First-principles data

[HSE06 on r2SCAN geometries] amorphous In-Ga-O with In:Ga = 2:1, Ga atom (bonded to 6 O; 3.77 Å from the defect) at interstitial H (charge -1; as a hydroxyl; nearest metals Ga at 2.3 Å, In at 2.6 Å, Ga at 2.7 Å, In at 3.0 Å and Ga at 3.5 Å) (remark: such values missed their lab check; a learned potential made the glass; it may ionize in a larger cell; metals trap two of the electrons, and in HSE06 such forms are almost never as stable as charge +1; includes a lasting rearrangement of the glass): quadrupole coupling C_Q of ⁷¹Ga = 9.7 MHz
[RPBE ΔSCF on r2SCAN+rVV10 geometries] clean Ru(0001) surface, C atom (bonded to 3 H and C; one of 2 alike) of intact adsorbed iPrOH, adsorbate coverage of 0.99 per nm² (remark: not checked against measurements): core-level C 1s binding-energy shift (relative to C bonded to 3 H and C in gaseous iPrOH, after adding the adsorbate-free surface's work function) = -1.18 eV
[transition-state theory on rev-vdW-DF2//r2SCAN+rVV10] hydroxylated α-Al2O3(0001), with 15.3 bridging OH per nm², reaction O-H* + O-BCl2* → (O)2BCl* + HCl (later ligand exchange; following O-H* + BCl3 → O-BCl2* + HCl; the grafted B is bonded to one O of the surface), 1.37 nm² cell (remark: r2SCAN+rVV10 missed its lab check on barriers): log10 of the rate constant of crossing the barrier in s⁻¹ (100 °C) = 6.9, log10 of the rate constant of crossing the barrier in s⁻¹ (200 °C) = 8.1, log10 of the rate constant of crossing the barrier in s⁻¹ (300 °C) = 8.8, log10 of the rate constant of crossing the barrier in s⁻¹ (400 °C) = 9.4
[scalar-relativistic r2SCAN] single gas-phase pair of neutral Mo and Re atoms, lowest of the calculated electronic states: energy of the next electron configuration found above the lowest (1.5 Å apart) = 0.53 eV, energy of the next electron configuration found above the lowest (1.6 Å apart) = 0.34 eV, energy of the next electron configuration found above the lowest (1.8 Å apart) = 0.15 eV, energy of the next electron configuration found above the lowest (2 Å apart) = 0.24 eV
[hybrid DFT (HSE06)] Sb adatom on a freestanding 1T-phase PtSe2 monolayer (remark: depends on the cell's size; a hybrid suits the metal reservoir poorly; not checked against measurements): formation energy when neutral (from solid Sb) = 1.57 eV
[DFT (LDA)] polar Pca2₁ phase of ZrO2 with 6.25 cat.% Gd and compensating vacancies on 1.56% of O sites, (111) layer biaxially strained by +2%, one Zr30Gd2O63 quasirandom cell, no configurational averaging (remark: not checked against measurements): mean static permittivity (at fixed strain) = 32.9, static permittivity normal to the film (at fixed strain) = 32.4, mean optical permittivity = 5.40, static permittivity along the long axis a (at fixed strain) = 22.8, static permittivity along b (at fixed strain) = 30.6, static permittivity along the polar axis c (at fixed strain) = 45.4
[r2SCAN+rVV10//rev-vdW-DF2] cyclo[CCHCHCHCHCH] adsorbed on Al-terminated RuAl(100) precovered with 7.4 Al per nm², in-plane cell area 1.07 nm² (remark: the same calculation in rev-vdW-DF2 missed its lab check on clean surfaces): formation energy (against CH4(g) and H2(g)) = 7.14 eV, change in adsorption energy from the clean surface (positive if weaker) = 0.04 eV
[harmonic transition-state theory on rev-vdW-DF2] the reaction H2* + Br* → HBr* + H* on Al-terminated Al3Ti(110) (remark: this method missed its lab check on barriers; DFT didn't follow the whole path): log10 of the forward rate constant in s⁻¹ (200 °C, per site at unit coverages) = -3.4, log10 of the forward rate constant in s⁻¹ (300 °C, per site at unit coverages) = -1.2, log10 of the forward rate constant in s⁻¹ (400 °C, per site at unit coverages) = 0.4, log10 of the backward rate constant in s⁻¹ (300 °C, per site at unit coverages) = 11.5
[DD-RSH-CAM] corundum-type Ga2O3, point defect Y(Ga): emission width at 300 K (electron capture at charge +1) = 0.78 eV
[ωB97M-V//ωB97X-D3(BJ)] gas-phase dissociation SnCl4(thf)⁻ (in loosely held pieces) → SnCl4⁻ + THF, thf: tetrahydrofuran (remark: not checked against measurements): dissociation energy at 0 K = 0.32 eV
[transition-state theory on ωB97M-V//r2SCAN+rVV10] amorphous HfO2 with 6.7 OH per nm², HfI4 adsorbed on a full inhibitor layer of trimethoxy(propyl)silane (bound by Si(nPr)(OMe)3 + H* → SiC5H13O2* + CH4O; 2.5 per nm²), less one molecule per cell,, 1.19 nm² cell (remark: not checked against measurements; one patch of a glass that a learned potential made; with estimated vibrations): Arrhenius activation energy of molecular desorption (250 °C) = 1.73 eV, log10 of the rate constant of molecular desorption in s⁻¹ (150 °C) = -1.8, log10 of the rate constant of molecular desorption in s⁻¹ (250 °C) = 2.2, log10 of the rate constant of molecular desorption in s⁻¹ (350 °C) = 4.9
[RPBE-D3//r2SCAN+rVV10] Cl2 adsorbed on a clean amorphous InGaZnO4 surface, coverage 0.86 per nm², reacted: split into Cl (on Zn) and Cl (on O and Zn), 1 Cl-Cl bond opened (remark: not checked against measurements; one small patch, and a learned potential made the glass; other products may be lower): reactive adsorption energy from the gas (negative if exothermic) = -1.24 eV
[HSE06 on r2SCAN geometries] amorphous mixed oxide of indium, gallium and zinc in the atomic proportions 2:2:1, O atom (bonded to 3 In at 2.08 to 2.13 Å), defect-free, melt-quenched sample 1 (remark: such values missed their lab check; a learned potential made the glass): quadrupole coupling C_Q of ¹⁷O = 5.50 MHz
[DFT (PBEsol)] interstitial N in a stack of amorphous HfO2 between TiN(001) electrodes with 5.2 extra O per nm², 1.2 Å from the terminating plane of the electrode at interface 1, density per area 8.6×10¹³ cm⁻² (remark: one site in one model; includes another atom's leaving its site; includes a wider rearrangement of the stack; not checked against measurements): formation energy at the electrode's Fermi level (against N2 molecules) = 1.09 eV
[r2SCAN+rVV10//rev-vdW-DF2] elementary step Nb(CH3)* → Nb* + CH3* on the Si-terminated NbSi2(10-12) slab (remark: the same calculation in rev-vdW-DF2 missed its lab check; the saddle has no imaginary mode on a rigid slab; an earlier saddle may be higher; the saddle is mainly another motion than the bond's breaking): activation barrier from the adsorbed reactant = 0.63 eV
[DFT (r2SCAN)] amorphous In-Ga-Zn oxide (In:Ga:Zn = 4:2:3), O atom (of a hydroxyl; neighbours Zn at 1.98 Å (which has 4 O), Zn at 2.05 Å (4 O), Zn at 2.06 Å (4 O); H at 0.989 Å; 0.99 Å from the defect) at interstitial H (charge +1; as a hydroxyl; nearest metals Zn at 2.3 Å, Zn at 2.4 Å, Zn at 2.8 Å, In at 2.9 Å and Zn at 2.9 Å) (remark: such values missed their lab check; a learned potential made the glass): quadrupole coupling C_Q of ¹⁷O = -5.25 MHz, field-gradient asymmetry η = 0.68
[DFT (r2SCAN)] Cl substituting for Co at the coincidence interface of Si-terminated CoSi2(111) with N-terminated WC-type TaN(0001), substitution at the most open Co site, coverage one solute per 0.86 nm², 7 and 12 surface cells matched, relative rotation 10.9°, TaN strained -2.2% and -2.2% (remark: not checked against measurements; an idealized interface, with no sites tried inside the TaN; a lower structure may exist; the clean interface may be only metastable): segregation energy from a substitutional site in bulk CoSi2 (negative if bound) = -1.36 eV
[ωB97M-V//ωB97X-D3(BJ)] gaseous BMeBr2, name: dibromo(methyl)borane: B 2p share of the extra electron's orbital in the relaxed anion = 46 %, Br 4p share of the extra electron's orbital in the relaxed anion = 19 %, B 2s share of the extra electron's orbital in the relaxed anion = 14 %, H 1s share of the extra electron's orbital in the relaxed anion = 6 %, share of the extra electron's orbital in the relaxed anion that lies outside the free atoms' occupied shells = 13 %, root-mean-square radius of the extra electron's orbital in the relaxed anion = 2.0 Å
[rev-vdW-DF2] CH3 adsorbed on IrAl(110) exposing both Al and Ir atoms (remark: this method missed its lab check): adsorption energy (negative if bound) = -2.04 eV, formation energy (against CH4(g) and H2(g)) = 0.42 eV
[DFT (r2SCAN)] wz-AlN with a cation-site Er concentration of 16.7%, relaxed lattice parameters and positions (zero stress), one Al40Er8N48 SQS, no configurational averaging (remark: not checked against measurements): lattice constant a = 3.222 Å, lattice constant c = 5.077 Å
[r2SCAN+rVV10] ZrCl4 adsorbed on bare C54-TiSi2(001), coverage 0.64 per nm², intact (remark: not checked against measurements; partly dissociated, with a bond stretched by over 18%; the thin slab distorts; the surface is metastable, as it has a lower form): adsorption energy (negative if bound) = -4.02 eV
[r2SCAN+rVV10] B2H6 adsorbed on the α-quartz SiO2 (0001) surface (9.7 geminal silanols nm⁻²), molecularly adsorbed at 0.70 per nm²: deformation energy of the surface = 0.01 eV, deformation energy of the adsorbate = 0.00 eV, interaction energy of the deformed adsorbate and surface = -0.25 eV, nonlocal dispersion term of the adsorption energy = -0.14 eV
[vdW-DF2] HNEtMe adsorbed on Ir(111), with a quarter layer of O in fcc hollows (2×2), molecularly adsorbed at 0.98 per nm²: shortest bond from adsorbate N to surface Ir = 2.34 Å
[DD-RSH-CAM] tetragonal HfSiO4 (I4_1/amd), point defect Ru(i) (remark: a lower state may be missing; less sure for a partly filled d or f shell; this method missed its lab check): transition level above valence band (+1/0) = 5.66 eV, transition level below conduction band (+1/0) = 3.21 eV, transition level above valence band (0/-2) = 6.52 eV, transition level below conduction band (0/-2) = 2.34 eV
[transition-state theory on optB88-vdW//r2SCAN+rVV10] amorphous TiO2 with 4.1 OH per nm², reaction O-H* + Hf(NMe2)4 → O-Hf(NMe2)3* + HNMe2 (Hf(NMe2)4 = tetrakis(dimethylamido)hafnium) at a full inhibitor layer of bis(dimethylamino)dimethylsilane (bound by SiMe2(NMe2)2 + H* → SiC4H12N* + C2H7N; 2.0 per nm²), 1.46 nm² cell, gas at 10 Pa (remark: not checked against measurements; from a constrained structure, not a true saddle; one patch of a glass that a learned potential made; the true top may be higher; with estimated vibrations): log10 of the net rate per site in s⁻¹, ignoring competing reactions (150 °C) = -1.5, log10 of the net rate per site in s⁻¹, ignoring competing reactions (250 °C) = -2.3, log10 of the net rate per site in s⁻¹, ignoring competing reactions (350 °C) = -2.9
[DFT (r2SCAN)] polar orthorhombic (Pca21) ZrO2 with In on 12.5% of the cation sites and Nb on 12.5% of the cation sites, stress-free, one quasi-random Zr24In4Nb4O64 cell, single domain, axis 1 the long one and 3 along the polarization as counted from fluorite (remark: not checked against measurements): elastic constant C44 = 80 GPa, elastic constant C55 = 68 GPa, elastic constant C66 = 107 GPa
[ωB97M-V/SMD//B3LYP-D4] GeH(GeH3)2-H oxidation at the Ge-H bond (Ge cluster model, oxidant: H2O2, solvent: water), no further explicit waters, etchant at 1 mol/L, one-step oxidation (remark: this method missed its lab check): electronic energy of the reactant complex relative to the separated reactants = -15.6 kJ/mol, electronic energy of the product complex relative to the separated reactants = -386.4 kJ/mol
[transition-state theory on PBE0-D3(BJ)] the gas-phase reaction SnMe(NMe2)3 + H2O → Sn(NMe2)3(OH) + CH4 (remark: not checked against measurements; the barrier from the reactants' complex may be much higher): log10 of the rate per molecule in s⁻¹ under 100 Pa of the co-reactant (200 °C) = -11.9, log10 of the rate per molecule in s⁻¹ under 100 Pa of the co-reactant (300 °C) = -9.4, log10 of the rate per molecule in s⁻¹ under 100 Pa of the co-reactant (400 °C) = -7.7
[ωB97M-V//ωB97X-D3(BJ)] the gas-phase dissociation Hf(MeCp)(NMe2)⁻ → Hf(MeCp)⁻ + NMe2 (remark: not checked against measurements; a ground state's spin is unsure): dissociation energy at 0 K = 3.92 eV
[RPBE] Ag (Fm-3m), Cu on Ag's site next to a vacancy of Ag, in the lowest form on its migration path (remark: a rival form or path lies close; the same calculation in PBEsol missed its lab check): isotropic principal value of the elastic dipole (positive if it expands the crystal) = -5.0 eV
[ωB97M-V//ωB97X-D3(BJ)] gaseous IrF5 (remark: a ground state's spin is unsure; strong spin-orbit coupling is left out): energy of the quintet relative to the triplet = 29.1 kJ/mol
[harmonic transition-state theory on r2SCAN+rVV10//rev-vdW-DF2] the reaction PH2* → PH* + H* on Si-terminated PtSi(011) (axes b < a < c) (remark: the same calculation in rev-vdW-DF2 missed its lab check on barriers; the barrier may be too low, as DFT didn't follow the whole path): log10 of the forward rate constant in s⁻¹ (200 °C) = 2.8, log10 of the forward rate constant in s⁻¹ (300 °C) = 4.5, log10 of the forward rate constant in s⁻¹ (400 °C) = 5.6, log10 of the backward rate constant in s⁻¹ (300 °C, per site at unit coverages) = 2.5